DFT results

Li₃Zr₂Ir₄Te₁₂ (lithium zirconium iridium telluride) (No. 6); r2SCAN+rVV10; calculated density 8.07 g/cm^3; formation energy with respect to competing phases 43 meV atom⁻¹; cohesive energy 4.36 eV per atom; DOS(EF) 0.28 per eV per atom
NaCa₂SmS₄ (sodium calcium samarium sulfide) (No. 65); DFT (r2SCAN); calculated density 3.40 g/cm^3; formation energy with respect to competing phases 1 meV atom⁻¹
tetragonal tungsten bronze K₃O₁₅W₅; DFT (r2SCAN); calculated density 7.22 g/cm^3; formation energy with respect to competing phases -8 meV atom⁻¹; cohesive energy 6.07 eV per atom; DOS(EF) 0.25 per eV per atom
intermetallic Zr₆Ru₄In₃ (No. 139); DFT-PBEsol; calculated density 8.75 g/cm^3; formation energy with respect to competing phases 73 meV atom⁻¹; DOS(EF) 0.38 per eV per atom
BaSe₂ (barium selenide) (No. 140); r2SCAN+rVV10; calculated density 5.25 g/cm^3; formation energy with respect to competing phases 12 meV atom⁻¹; cohesive energy 4.17 eV per atom; vs measured: BaSe2 (ThC2 type, C2/c): density = 4.94 g/cm³ (X-ray diffraction)
CsDyZnSe₃ (cesium dysprosium zinc selenide) (No. 63); DFT (r2SCAN); calculated density 5.44 g/cm^3; formation energy with respect to competing phases -34 meV atom⁻¹; vs measured: density = 5.59 g/cm³ (orthorhombic, 153 K, X-ray density)
Mg2Co5SiB2 (P4/mbm); DFT (r2SCAN); calculated density 6.42 g/cm^3; formation energy with respect to competing phases -44 meV atom⁻¹; cohesive energy 4.69 eV per atom; DOS(EF) 0.22 per eV per atom
C₈Hf₁₂Sb₈Te (No. 166); DFT (r2SCAN); calculated density 9.30 g/cm^3; formation energy with respect to competing phases 96 meV atom⁻¹; cohesive energy 6.24 eV per atom; DOS(EF) 0.33 per eV per atom
Li6Be2O5 (P-1); DFT (r2SCAN); calculated density 2.14 g/cm^3; cohesive energy 4.69 eV per atom
LiLu₁₅O₄₀Ti₇W (No. 1); r2SCANh; calculated density 7.08 g/cm^3; formation energy with respect to competing phases 98 meV atom⁻¹
SrTe₂ (strontium telluride) (No. 140); r2SCAN+rVV10; calculated density 5.51 g/cm^3; formation energy with respect to competing phases 13 meV atom⁻¹; cohesive energy 3.66 eV per atom
Ca3SiO (R-3); hybrid DFT (HSE06); calculated density 2.34 g/cm^3; formation energy with respect to competing phases 328 meV atom⁻¹
Ag₂HgSnTe₄ (silver mercury tin telluride) (No. 121); r2SCAN+rVV10; calculated density 6.51 g/cm^3; formation energy with respect to competing phases 20 meV atom⁻¹; cohesive energy 2.71 eV per atom; DOS(EF) 0.01 per eV per atom
LiBaMgSiN3 (C2/m); r2SCAN+rVV10; calculated density 4.29 g/cm^3; formation energy with respect to competing phases 53 meV atom⁻¹; cohesive energy 4.67 eV per atom
As₄Mg₁₁Se₅ (No. 12); DFT (r2SCAN); calculated density 3.19 g/cm^3; formation energy with respect to competing phases 32 meV atom⁻¹; cohesive energy 3.25 eV per atom
Ti3HBr5 (Cm); rev-vdW-DF2; calculated density 4.72 g/cm^3; formation energy with respect to competing phases 132 meV atom⁻¹
Zn₂Ni₃O₈ (zinc nickel oxide) (No. 12); r2SCAN+U; calculated density 5.73 g/cm^3; formation energy with respect to competing phases 81 meV atom⁻¹
Tl2Rh5O10 (P21/m); DFT (r2SCAN); calculated density 6.95 g/cm^3; formation energy with respect to competing phases 32 meV atom⁻¹; cohesive energy 4.40 eV per atom; DOS(EF) 0.57 per eV per atom
Li5Pd3H5 (P4/mmm); DFT (r2SCAN); calculated density 4.61 g/cm^3; formation energy with respect to competing phases 12 meV atom⁻¹; cohesive energy 2.89 eV per atom; DOS(EF) 0.10 per eV per atom
C₂Mo₂NRh₂Ti₂ (No. 186); DFT (r2SCAN); calculated density 8.42 g/cm^3; formation energy with respect to competing phases 120 meV atom⁻¹; cohesive energy 6.40 eV per atom; DOS(EF) 0.58 per eV per atom
intermetallic Ba₃Pt₇Ag₈ (No. 189); DFT (r2SCAN); calculated density 11.78 g/cm^3; formation energy with respect to competing phases 32 meV atom⁻¹; cohesive energy 4.23 eV per atom; DOS(EF) 0.25 per eV per atom
B₆Dy₅MoO₁₈ (No. 2); DFT (r2SCAN); calculated density 6.06 g/cm^3
Co₂O₃ (cobalt oxide) (No. 70); r2SCAN+U; calculated density 6.00 g/cm^3; vs measured: Co2O3 (phase not stated): density = 5.18 g/cm³ (288 to 298 K)
La₂MgIrO₆ (lanthanum magnesium iridium oxide) (No. 14); DFT (r2SCAN); calculated density 7.88 g/cm^3; formation energy with respect to competing phases -17 meV atom⁻¹; cohesive energy 6.15 eV per atom